{"compound": "ordered ReS0.5Se1.5", "space_group": "P-3m1", "method": "DFT (r2SCAN)", "theoretical band-gap energy [eV]": 0.0}